{"formula": "Ca2H2BrI", "sg": "P4mm", "xc": "PBEsol", "bulk modulus [GPa]": 20}
{"formula": "YRu2GaSi", "sg": "I4mm", "xc": "PBEsol", "bulk modulus [GPa]": 144}
{"formula": "BeGaB", "sg": "F-43m", "xc": "SevenNet-l3i5 (machine-learned potential)", "bulk modulus [GPa]": 204}
{"formula": "NaLaScNbO6", "sg": "R3", "xc": "MACE-MPA-0 (machine-learned potential)", "bulk modulus [GPa]": 86}
{"formula": "CaAuO2", "sg": "C2/m", "xc": "r²SCAN", "bulk modulus [GPa]": 105}
{"formula": "HfTiNbPd", "sg": "P4mm", "xc": "PBEsol", "bulk modulus [GPa]": 155}
{"formula": "Mg4AsSe2Cl", "sg": "I4/mmm", "xc": "PET-OMAD-S (machine-learned potential)", "bulk modulus [GPa]": 53}
{"formula": "Pd3Cu", "sg": "Pmm2", "xc": "PET-OMAD-S (machine-learned potential)", "bulk modulus [GPa]": 184}
{"formula": "ordered NaLiS0.5Se0.5", "sg": "P4mm", "xc": "PBEsol", "bulk modulus [GPa]": 34}
{"formula": "ordered CsAl0.5Ga0.5F4", "sg": "I4/mmm", "xc": "PBEsol", "bulk modulus [GPa]": 55}
{"formula": "YHfAu2Ge2", "sg": "P-3m1", "xc": "MACE-MPA-0 (machine-learned potential)", "bulk modulus [GPa]": 99}
{"formula": "HfSn2PtS8", "sg": "C2/m", "xc": "PBEsol", "bulk modulus [GPa]": 41}
{"formula": "PtPdPb", "sg": "C2/m", "xc": "PET-OMat-S (machine-learned potential)", "bulk modulus [GPa]": 112}
{"formula": "NbZrTi2N4", "sg": "Pmm2", "xc": "SevenNet-l3i5 (machine-learned potential)", "bulk modulus [GPa]": 301}
{"formula": "PdAu2Zn", "sg": "P4mm", "xc": "PBEsol", "bulk modulus [GPa]": 168}
{"formula": "CoNi2In3", "sg": "P4/mmm", "xc": "PBEsol", "bulk modulus [GPa]": 142}
{"formula": "MgBeSi2As4", "sg": "I-4", "xc": "SevenNet-l3i5 (machine-learned potential)", "bulk modulus [GPa]": 65}
{"formula": "InAl2BSb4", "sg": "Amm2", "xc": "PET-MAD-S 1.6 (machine-learned potential)", "bulk modulus [GPa]": 54}
{"formula": "copper aluminum ditelluride", "sg": "Pm", "xc": "rVV10", "bulk modulus [GPa]": 26}
{"formula": "Pb3Ge4", "sg": "R-3m", "xc": "PET-OMAD-S (machine-learned potential)", "bulk modulus [GPa]": 42}
{"formula": "ordered LiZnAs0.25P0.75", "sg": "Cm", "xc": "MACE-MPA-0+D3(BJ) (machine-learned potential)", "bulk modulus [GPa]": 77}
{"formula": "Hg3S2Se", "sg": "Imm2", "xc": "LDA", "bulk modulus [GPa]": 62}
{"formula": "Ta3Au2", "sg": "I4/mmm", "xc": "EAM (force field)", "remark": "doubtful: it relaxed to a cell whose proportions differ from the given one's by over 8%", "bulk modulus [GPa]": 159}
{"formula": "Ru3Ir2Ag", "sg": "P3m1", "xc": "MACE-MPA-0 (machine-learned potential)", "bulk modulus [GPa]": 263}